Simulation summary

DFT (r2SCAN) gives a sheet of lead(II) oxide (PbO) (+1% uniaxial strain along a shortest lattice vector) a strain energy per atom of 0.433 meV atom⁻¹ and an in-plane uniaxial stress (+ tensile, − compressive) of 0.478 N/m.
EAM (force field) predicts that Ti3Cu2Al [Pmmn] (+2.4% uniaxial strain along [010]) (remark: doubtful: it relaxed to a cell whose proportions differ from the given one's by over 8%) has a strain energy per atom of 0.756 meV atom⁻¹ and a uniaxial stress (tension positive) of 0.589 GPa.
DFT (PBEsol) predicts that β-Ag2Te [P21/c] (-1.5% biaxial strain in the (010) plane) has a strain energy per atom of 3.658 meV atom⁻¹ and a mean in-plane stress σ∥ (positive = tensile) of -1.815 GPa.
DFT (PBEsol) gives Sn5Ge6Si3 [R3m] (-0.5% biaxial strain in the (0001) plane) a strain energy per atom of 0.651 meV atom⁻¹ and a mean in-plane stress σ∥ (positive = tensile) of -0.703 GPa.
PBE+D4 gives CdCl2 [R-3m] (+3% biaxial strain in the (0001) plane) a strain energy per atom of 8.688 meV atom⁻¹ and a mean in-plane stress σ∥ (positive = tensile) of 1.796 GPa.
PET-OMAD-S+D3(BJ) (machine-learned potential) gives ScInO3 [No. 161] (+0.75% biaxial strain in the (10-10) plane) a strain energy per atom of 1.021 meV atom⁻¹ and a mean in-plane stress σ∥ (positive = tensile) of 1.764 GPa.
DFT (PBE) predicts that 3R-copper indium oxide (+0.75% biaxial strain in the (11-20) plane) has a strain energy per atom of 1.251 meV atom⁻¹ and a mean in-plane stress σ∥ (positive = tensile) of 1.814 GPa.
SevenNet-l3i5 (machine-learned potential) predicts that MgZnO2 [No. 156] (-3% uniaxial strain along [0001], other dimensions held) has a strain energy per atom of 5.542 meV atom⁻¹ and a uniaxial stress (tension positive) of -4.720 GPa.
DFT (r2SCAN) gives a sheet of SnMoSe4 (+2.4% uniaxial strain in its plane, at right angles to a shortest lattice vector) (remark: doubtful) a strain energy per atom of 4.326 meV atom⁻¹.
CHGNet 0.3.0 (machine-learned potential) predicts that MnP-type NiSi [Pnma] (+2.4% uniaxial strain along [001]) (remark: doubtful: it relaxed to a cell whose proportions differ from the given one's by over 8%) has a strain energy per atom of 1.291 meV atom⁻¹ and a uniaxial stress (tension positive) of 0.899 GPa.
SCAN predicts that Hg7SeSTe5 [No. 8] (+0.75% biaxial strain in the (001) plane) has a strain energy per atom of 0.848 meV atom⁻¹ and a mean in-plane stress σ∥ (positive = tensile) of 0.567 GPa.
PET-OMat-S (machine-learned potential) predicts that Cd3S2Se [P-3m1] (+0.5% biaxial strain in the (10-10) plane) has a strain energy per atom of 0.386 meV atom⁻¹ and a mean in-plane stress σ∥ (positive = tensile) of 0.567 GPa.
PET-MAD-S 1.6 (machine-learned potential) gives spinel tricobalt tetrasulfide (-0.8% uniaxial strain along [001]) a strain energy per atom of 0.459 meV atom⁻¹ and a uniaxial stress (tension positive) of -1.388 GPa.
PET-OMAD-S (machine-learned potential) predicts that lead metaniobate (PbNb2O6) [No. 146] (+0.5% biaxial strain in the (0001) plane) has a strain energy per atom of 0.427 meV atom⁻¹ and a mean in-plane stress σ∥ (positive = tensile) of 0.981 GPa.
GFN1-xTB (tight binding) predicts that SiSn [No. 51] (-1.2% biaxial strain in the (100) plane) has a strain energy per atom of 3.048 meV atom⁻¹ and a mean in-plane stress σ∥ (positive = tensile) of -1.490 GPa.
MACE-MPA-0 (machine-learned potential) gives hexagonal Laves phase TiFe2 (+1% biaxial strain in the (11-20) plane) a strain energy per atom of 2.117 meV atom⁻¹ and a mean in-plane stress σ∥ (positive = tensile) of 2.609 GPa.
MACE-MPA-0 (machine-learned potential) gives SRO (SrRuO3) [No. 140] (+1% biaxial strain in the (001) plane) a strain energy per atom of 1.310 meV atom⁻¹ and a mean in-plane stress σ∥ (positive = tensile) of 1.670 GPa.
DFT (PBE) gives rock-salt thallium(I) iodide (-0.5% biaxial strain in the (001) plane) a strain energy per atom of 0.256 meV atom⁻¹ and a mean in-plane stress σ∥ (positive = tensile) of -0.183 GPa.
PBE+D3(BJ) predicts that IrPtO4 [No. 164] (+1.6% biaxial strain in the (0001) plane, other dimensions held) (remark: doubtful) has a strain energy per atom of 8.287 meV atom⁻¹.
PET-OMat-S (machine-learned potential) predicts that IrIn [No. 221] (+3% biaxial strain in the (001) plane) has a strain energy per atom of 10.25 meV atom⁻¹ and a mean in-plane stress σ∥ (positive = tensile) of 4.818 GPa.
DFT (LDA) gives CdZnSnO4 [No. 74] (-1.5% uniaxial strain along [100]) a strain energy per atom of 1.096 meV atom⁻¹ and a uniaxial stress (tension positive) of -1.891 GPa.
SevenNet-l3i5 (machine-learned potential) predicts that HfGeW2O10 [No. 25] (-3% biaxial strain in the (001) plane) has a strain energy per atom of 33.61 meV atom⁻¹ and a mean in-plane stress σ∥ (positive = tensile) of -13.81 GPa.
GFN1-xTB (tight binding) gives zinc-blende indium arsenide [No. 216] (+2% uniaxial strain along [001]) a strain energy per atom of 0.886 meV atom⁻¹ and a uniaxial stress (tension positive) of 0.551 GPa.
MACE-MPA-0 (machine-learned potential) gives GaAl3O6 [No. 146] (-3% uniaxial strain along [0001], other dimensions held) a strain energy per atom of 10.36 meV atom⁻¹ and a uniaxial stress (tension positive) of -12.34 GPa.
PET-OMat-S (machine-learned potential) gives Ba2HfZrO6 [Fm-3m] (+1% biaxial strain in the (001) plane) a strain energy per atom of 3.028 meV atom⁻¹ and a mean in-plane stress σ∥ (positive = tensile) of 3.157 GPa.
PET-OMAD-S (machine-learned potential) gives rock-salt hafnium carbide (+2% biaxial strain in the (001) plane, other dimensions held) a strain energy per atom of 17.02 meV atom⁻¹ and a mean in-plane stress σ∥ (positive = tensile) of 10.84 GPa.
PET-OMat-S (machine-learned potential) predicts that InGa5N6 [No. 8] (+2% biaxial strain in the (001) plane) has a strain energy per atom of 8.935 meV atom⁻¹ and a mean in-plane stress σ∥ (positive = tensile) of 5.658 GPa.
CHGNet 0.3.0+D3(BJ) (machine-learned potential) gives HfSnO4 [No. 65] (+2.4% biaxial strain in the (001) plane) a strain energy per atom of 12.06 meV atom⁻¹ and a mean in-plane stress σ∥ (positive = tensile) of 6.279 GPa.
SevenNet-l3i5+D3(BJ) (machine-learned potential) gives AlInGa2S6 [No. 146] (-1.5% uniaxial strain along [11-20]) a strain energy per atom of 1.137 meV atom⁻¹ and a uniaxial stress (tension positive) of -1.263 GPa.
GFN1-xTB (tight binding) gives Ga5AlAs6 [Cm] (+0.8% uniaxial strain along [001]) a strain energy per atom of 0.343 meV atom⁻¹ and a uniaxial stress (tension positive) of 0.597 GPa.
DFT (PBEsol) gives indium fluoride (InF3) [No. 221] (-1.2% biaxial strain in the (001) plane) a strain energy per atom of 4.866 meV atom⁻¹ and a mean in-plane stress σ∥ (positive = tensile) of -3.264 GPa.
DFT (PBEsol) predicts that NaCuS [No. 129] (+3% biaxial strain in the (001) plane, other dimensions held) has a strain energy per atom of 10.59 meV atom⁻¹ and a mean in-plane stress σ∥ (positive = tensile) of 3.325 GPa.